DD-PBE0 on HSE06 geometries gives a substitutional vanadium atom in diamond cubic silicon (charge 0, spin 1/2, about D2d symmetry, nucleus: Si with 4 Si at 2.35 to 2.36 Å, 3.88 Å from the atom with the most spin, mean of 8 alike) (remark: the ground state is unsure; sensitive to the k-mesh; the isotropic part lacks core polarization) a Si-29 contact hyperfine constant of -16.0 MHz and an anisotropic part b of the silicon-29 hyperfine interaction (where A∥ = a + 2b) of 0.23 MHz.